Calculations on a shorted capacitor of polar (Pca21) Hf0.5Zr0.5O2 (001) between NbN(110) electrodes (8 cation planes thick, ordered alloy, rock-salt NbN strained to fit the film, abrupt single-domain model, polarization counted from cubic fluorite, at the interface that the polarization points toward) with r²SCAN+rVV10 (remark: not checked against measurements; the film reconstructed here) yield a number of contacts per unit area between film Hf and electrode N atoms of 3.8 per nm², a d$_{min}$(Hf_film–N_electrode) of 2.20 angstrom, an average Hf–N contact length (Hf in the film, N in the electrode) of 2.24 angstrom, a number of contacts per unit area between film Zr and electrode Nb atoms of 13.9 per nm², a d$_{min}$(Zr_film–Nb_electrode) of 2.74 angstrom and an average Zr–Nb contact length (Zr in the film, Nb in the electrode) of 3.27 angstrom.